According to r²SCAN+rVV10, trimethylsilyldimethylamine adsorbed on unpassivated tantalum (110) (molecular adsorption, coverage 0.81 nm⁻²) has a shortest bond from adsorbate N to surface Ta of 2.40 Å, a largest change in Si-N bond length on adsorption of 0.094 Å, a largest change in C-N bond length on adsorption of 0.042 Å and a largest change in C-H bond length on adsorption of 0.016 Å. According to r²SCAN+rVV10, SiMe3(NMe2) adsorbed on bare cubic TaN(100), distorted (molecular adsorption, coverage 0.65 nm⁻²) (remark: the thin slab distorts; the surface is metastable, as it has a lower form; at best metastable, as a reacted form is lower in r2SCAN+rVV10) has a shortest bond from adsorbate N to surface Ta of 2.46 Å, a largest change in Si-N bond length on adsorption of 0.084 Å, a largest change in C-N bond length on adsorption of 0.037 Å and a largest change in C-H bond length on adsorption of 0.011 Å. At the rev-vdW-DF2 level, NH3 adsorbed on bare TaC(100) (coverage 0.78 per nm², intact) shows a shortest bond from adsorbate N to surface Ta of 2.34 Å. According to r²SCAN+rVV10, NH3 adsorbed on the amorphous Ta2O5 surface carrying 4.7 OH per square nanometre (molecular adsorption, coverage 0.79 nm⁻²) (remark: one small patch, and a learned potential made the glass; the surface is metastable, as it has a lower form) has a shortest bond from adsorbate N to surface Ta of 2.36 Å and a largest change in N-H bond length on adsorption of 0.004 Å.